Calculated properties

compound  space group  case  functional  remark  result  experiment
magnesium copper tin sulfide (MgCu2SnS4)  P-42m, no. 111  -  PET-OMat-S (machine-learned potential)  -  direction-averaged lattice contribution to the thermal conductivity at 300 K 4.806 W m⁻¹ K⁻¹; lattice contribution to the thermal conductivity normal to the c axis at 300 K 5.013 W m⁻¹ K⁻¹; κL,c(300 K) 4.393 W m⁻¹ K⁻¹; average lattice thermal conductivity of the isotopically pure crystal at 300 K 4.848 W m⁻¹ K⁻¹  -
Föppl-structure LiO  -  -1.5% uniaxial deformation along [11-20]  PBEsol  doubtful  direction-averaged lattice contribution to the thermal conductivity at 300 K 6.506 W m⁻¹ K⁻¹; κL,c(300 K) 5.210 W m⁻¹ K⁻¹; average lattice thermal conductivity of the isotopically pure crystal at 300 K 6.569 W m⁻¹ K⁻¹  -
gallium aluminum antimonide (Ga3AlSb4)  P-43m, no. 215  4 GPa  r2SCAN  -  direction-averaged lattice contribution to the thermal conductivity at 300 K 38.79 W m⁻¹ K⁻¹; average lattice thermal conductivity of the isotopically pure crystal at 300 K 40.04 W m⁻¹ K⁻¹  -
CdInSbSe  R3m, no. 160  -  r2SCAN  doubtful: two programs disagree under PBEsol  direction-averaged lattice contribution to the thermal conductivity at 300 K 5.956 W m⁻¹ K⁻¹; lattice contribution to the thermal conductivity normal to the c axis at 300 K 5.753 W m⁻¹ K⁻¹; κL,c(300 K) 6.362 W m⁻¹ K⁻¹; average lattice thermal conductivity of the isotopically pure crystal at 300 K 6.015 W m⁻¹ K⁻¹  -
CuPt-ordered Ga2SbAs  R3m, no. 160  SL with (m, n) = (1, 1)  PBEsol  -  direction-averaged lattice contribution to the thermal conductivity at 300 K 19.93 W m⁻¹ K⁻¹; lattice contribution to the thermal conductivity normal to the c axis at 300 K 20.92 W m⁻¹ K⁻¹; κL,c(300 K) 17.95 W m⁻¹ K⁻¹; average lattice thermal conductivity of the isotopically pure crystal at 300 K 20.32 W m⁻¹ K⁻¹  -
MgZnSe2  P3m1  at 4.5 GPa  r2SCAN  -  direction-averaged lattice contribution to the thermal conductivity at 300 K 11.75 W m⁻¹ K⁻¹; lattice contribution to the thermal conductivity normal to the c axis at 300 K 12.70 W m⁻¹ K⁻¹; κL,c(300 K) 9.848 W m⁻¹ K⁻¹; average lattice thermal conductivity of the isotopically pure crystal at 300 K 12.39 W m⁻¹ K⁻¹  -
stannite Ag2ZnSnS4  -  -  PET-MAD-S 1.6 (machine-learned potential)  -  direction-averaged lattice contribution to the thermal conductivity at 300 K 1.155 W m⁻¹ K⁻¹; lattice contribution to the thermal conductivity normal to the c axis at 300 K 1.331 W m⁻¹ K⁻¹; κL,c(300 K) 0.802 W m⁻¹ K⁻¹; average lattice thermal conductivity of the isotopically pure crystal at 300 K 1.163 W m⁻¹ K⁻¹  -
AlB2As3  I-4m2, no. 119  10 GPa  PBEsol  doubtful: two programs disagree under PBEsol  direction-averaged lattice contribution to the thermal conductivity at 300 K 74.97 W m⁻¹ K⁻¹; lattice contribution to the thermal conductivity normal to the c axis at 300 K 89.69 W m⁻¹ K⁻¹; κL,c(300 K) 45.53 W m⁻¹ K⁻¹; average lattice thermal conductivity of the isotopically pure crystal at 300 K 75.93 W m⁻¹ K⁻¹  -
rhombohedral Bi2Te3  -  1.5 GPa  PET-OMAD-S+D3(BJ) (machine-learned potential)  -  direction-averaged lattice contribution to the thermal conductivity at 300 K 3.723 W m⁻¹ K⁻¹; lattice contribution to the thermal conductivity normal to the c axis at 300 K 3.474 W m⁻¹ K⁻¹; κL,c(300 K) 4.222 W m⁻¹ K⁻¹; average lattice thermal conductivity of the isotopically pure crystal at 300 K 3.760 W m⁻¹ K⁻¹  Bi2Te3 (R-3m) at ambient pressure: thermal conductivity = 1.29 W/(m K) (single crystal, along c); Bi2Te3 (hexagonal layered, R-3m) at ambient pressure: thermal conductivity = 2 W/(m K); Bi2Te3 (tetradymite-type, R-3m): thermal conductivity = 2.01 W/(m K) (single crystal, 1.1e+19 carriers per cm³, in the basal plane, 300 K, p-type)
rubidium bismuth sulfide (RbBiS2)  R3m, no. 160  -  PET-OMat-S (machine-learned potential)  -  direction-averaged lattice contribution to the thermal conductivity at 300 K 1.291 W m⁻¹ K⁻¹; lattice contribution to the thermal conductivity normal to the c axis at 300 K 1.527 W m⁻¹ K⁻¹; κL,c(300 K) 0.819 W m⁻¹ K⁻¹; average lattice thermal conductivity of the isotopically pure crystal at 300 K 1.293 W m⁻¹ K⁻¹  -
Cu6TaVS8  P-4m2  -  PET-OMat-S (machine-learned potential)  -  direction-averaged lattice contribution to the thermal conductivity at 300 K 4.334 W m⁻¹ K⁻¹; lattice contribution to the thermal conductivity normal to the c axis at 300 K 4.026 W m⁻¹ K⁻¹; κL,c(300 K) 4.951 W m⁻¹ K⁻¹; average lattice thermal conductivity of the isotopically pure crystal at 300 K 4.361 W m⁻¹ K⁻¹  -
indium gallium nitride (In2GaN3)  P-3m1, no. 164  -2% biaxial strain parallel to (0001)  PET-OMat-S+D3(BJ) (machine-learned potential)  -  direction-averaged lattice contribution to the thermal conductivity at 300 K 6.862 W m⁻¹ K⁻¹; lattice contribution to the thermal conductivity normal to the c axis at 300 K 6.551 W m⁻¹ K⁻¹; κL,c(300 K) 7.485 W m⁻¹ K⁻¹; average lattice thermal conductivity of the isotopically pure crystal at 300 K 6.876 W m⁻¹ K⁻¹  -
lithium niobium oxide (LiNbO2)  P63/mmc, no. 194  +3% uniaxial deformation along [11-20]  r2SCAN  -  direction-averaged lattice contribution to the thermal conductivity at 300 K 16.79 W m⁻¹ K⁻¹; lattice contribution to the thermal conductivity normal to the c axis at 300 K 22.98 W m⁻¹ K⁻¹; κL,c(300 K) 4.418 W m⁻¹ K⁻¹; average lattice thermal conductivity of the isotopically pure crystal at 300 K 17.05 W m⁻¹ K⁻¹  -
lanthanum scandium nitride (LaSc3N4)  P-43m, no. 215  -  PET-MAD-S 1.6+D3(BJ) (machine-learned potential)  -  direction-averaged lattice contribution to the thermal conductivity at 300 K 17.74 W m⁻¹ K⁻¹; average lattice thermal conductivity of the isotopically pure crystal at 300 K 17.74 W m⁻¹ K⁻¹  -
defect chalcopyrite ZnGa2Te4  I-4, no. 82  -  PET-OMat-S (machine-learned potential)  -  direction-averaged lattice contribution to the thermal conductivity at 300 K 4.077 W m⁻¹ K⁻¹; lattice contribution to the thermal conductivity normal to the c axis at 300 K 3.904 W m⁻¹ K⁻¹; κL,c(300 K) 4.425 W m⁻¹ K⁻¹; average lattice thermal conductivity of the isotopically pure crystal at 300 K 4.166 W m⁻¹ K⁻¹  -
magnesium zinc oxide (MgZnO2)  P-4m2, no. 115  +2% biaxial strain parallel to (001)  r2SCAN  -  direction-averaged lattice contribution to the thermal conductivity at 300 K 31.10 W m⁻¹ K⁻¹; lattice contribution to the thermal conductivity normal to the c axis at 300 K 35.32 W m⁻¹ K⁻¹; κL,c(300 K) 22.65 W m⁻¹ K⁻¹; average lattice thermal conductivity of the isotopically pure crystal at 300 K 33.20 W m⁻¹ K⁻¹  -
GaAlAsSb  Pmm2, no. 25  -  PET-OMAD-S (machine-learned potential)  -  direction-averaged lattice contribution to the thermal conductivity at 300 K 29.96 W m⁻¹ K⁻¹; average lattice thermal conductivity of the isotopically pure crystal at 300 K 30.38 W m⁻¹ K⁻¹  -
magnesium zinc oxide (Mg5ZnO6)  P-4m2, no. 115  6 GPa  PET-OMAD-S (machine-learned potential)  -  direction-averaged lattice contribution to the thermal conductivity at 300 K 22.58 W m⁻¹ K⁻¹; lattice contribution to the thermal conductivity normal to the c axis at 300 K 21.07 W m⁻¹ K⁻¹; κL,c(300 K) 25.60 W m⁻¹ K⁻¹; average lattice thermal conductivity of the isotopically pure crystal at 300 K 23.69 W m⁻¹ K⁻¹  -
Si  P21/m  -  PET-OMat-S (machine-learned potential)  -  direction-averaged lattice contribution to the thermal conductivity at 300 K 51.66 W m⁻¹ K⁻¹; average lattice thermal conductivity of the isotopically pure crystal at 300 K 53.40 W m⁻¹ K⁻¹  Si (diamond, Fd-3m): thermal conductivity = 148 W/(m K)
zinc-blende CdTe  F-43m  -  r2SCAN  -  direction-averaged lattice contribution to the thermal conductivity at 300 K 6.499 W m⁻¹ K⁻¹; average lattice thermal conductivity of the isotopically pure crystal at 300 K 6.639 W m⁻¹ K⁻¹  thermal conductivity = 5.85 W/(m K) (sphalerite, 300 K)
Al3P2As  C222, no. 21  4.5 GPa  PET-OMat-S (machine-learned potential)  -  direction-averaged lattice contribution to the thermal conductivity at 300 K 37.02 W m⁻¹ K⁻¹; average lattice thermal conductivity of the isotopically pure crystal at 300 K 37.02 W m⁻¹ K⁻¹  -
gallium aluminum arsenide (GaAl2As3)  Imm2, no. 44  3 GPa  PET-OMat-S (machine-learned potential)  -  direction-averaged lattice contribution to the thermal conductivity at 300 K 42.32 W m⁻¹ K⁻¹; average lattice thermal conductivity of the isotopically pure crystal at 300 K 42.76 W m⁻¹ K⁻¹  -
magnesium cadmium sulfide (MgCd2S3)  P3m1, no. 156  +1.2% biaxial strain parallel to (0001)  PET-OMAD-S (machine-learned potential)  -  direction-averaged lattice contribution to the thermal conductivity at 300 K 9.849 W m⁻¹ K⁻¹; lattice contribution to the thermal conductivity normal to the c axis at 300 K 11.33 W m⁻¹ K⁻¹; κL,c(300 K) 6.884 W m⁻¹ K⁻¹; average lattice thermal conductivity of the isotopically pure crystal at 300 K 10.16 W m⁻¹ K⁻¹  -
zinc-blende CdSe  -  -  PET-OMat-S (machine-learned potential)  -  direction-averaged lattice contribution to the thermal conductivity at 300 K 9.992 W m⁻¹ K⁻¹; average lattice thermal conductivity of the isotopically pure crystal at 300 K 10.28 W m⁻¹ K⁻¹  CdSe (wurtzite, P63mc): thermal conductivity = 6.2 W/(m K) (single crystal)
magnesium zinc oxide (Mg3Zn2O5)  R-3m, no. 166  -  r2SCAN  -  direction-averaged lattice contribution to the thermal conductivity at 300 K 10.82 W m⁻¹ K⁻¹; lattice contribution to the thermal conductivity normal to the c axis at 300 K 12.56 W m⁻¹ K⁻¹; κL,c(300 K) 7.344 W m⁻¹ K⁻¹; average lattice thermal conductivity of the isotopically pure crystal at 300 K 11.14 W m⁻¹ K⁻¹  -
wurtzite CdO  P63mc, no. 186  -  PET-OMAD-S (machine-learned potential)  -  direction-averaged lattice contribution to the thermal conductivity at 300 K 10.15 W m⁻¹ K⁻¹; lattice contribution to the thermal conductivity normal to the c axis at 300 K 9.362 W m⁻¹ K⁻¹; κL,c(300 K) 11.72 W m⁻¹ K⁻¹; average lattice thermal conductivity of the isotopically pure crystal at 300 K 10.46 W m⁻¹ K⁻¹  -
Mg2SeS  P4/nmm, no. 129  SL with (m, n) = (4, 4)  PET-OMat-S (machine-learned potential)  -  direction-averaged lattice contribution to the thermal conductivity at 300 K 5.196 W m⁻¹ K⁻¹; lattice contribution to the thermal conductivity normal to the c axis at 300 K 5.478 W m⁻¹ K⁻¹; κL,c(300 K) 4.633 W m⁻¹ K⁻¹; average lattice thermal conductivity of the isotopically pure crystal at 300 K 5.298 W m⁻¹ K⁻¹  -
B2AsP  P-4m2, no. 115  -  PBEsol  -  direction-averaged lattice contribution to the thermal conductivity at 300 K 389.9 W m⁻¹ K⁻¹; lattice contribution to the thermal conductivity normal to the c axis at 300 K 417.2 W m⁻¹ K⁻¹; κL,c(300 K) 335.3 W m⁻¹ K⁻¹; average lattice thermal conductivity of the isotopically pure crystal at 300 K 418.9 W m⁻¹ K⁻¹  -
zinc-blende ZnS  F-43m, no. 216  -  PBEsol  -  direction-averaged lattice contribution to the thermal conductivity at 300 K 41.84 W m⁻¹ K⁻¹; average lattice thermal conductivity of the isotopically pure crystal at 300 K 48.63 W m⁻¹ K⁻¹  thermal conductivity = 27 W/(m K) (cubic, single crystal, undoped)
zinc-blende BeTe  -  strained +1.12% in shear between [110] and [001]  PET-OMAD-S (machine-learned potential)  -  direction-averaged lattice contribution to the thermal conductivity at 300 K 87.69 W m⁻¹ K⁻¹; average lattice thermal conductivity of the isotopically pure crystal at 300 K 168.7 W m⁻¹ K⁻¹  -
indium gallium zinc oxide (InGaZnO4)  R3m, no. 160  -1% uniaxial deformation along [0001]  PET-OMAD-S+D3(BJ) (machine-learned potential)  -  direction-averaged lattice contribution to the thermal conductivity at 300 K 17.67 W m⁻¹ K⁻¹; lattice contribution to the thermal conductivity normal to the c axis at 300 K 21.43 W m⁻¹ K⁻¹; κL,c(300 K) 10.15 W m⁻¹ K⁻¹; average lattice thermal conductivity of the isotopically pure crystal at 300 K 18.09 W m⁻¹ K⁻¹  -
beryllium zinc selenide (BeZnSe2)  P-4m2, no. 115  -  r2SCAN  -  direction-averaged lattice contribution to the thermal conductivity at 300 K 22.22 W m⁻¹ K⁻¹; lattice contribution to the thermal conductivity normal to the c axis at 300 K 24.18 W m⁻¹ K⁻¹; κL,c(300 K) 18.31 W m⁻¹ K⁻¹; average lattice thermal conductivity of the isotopically pure crystal at 300 K 24.62 W m⁻¹ K⁻¹  -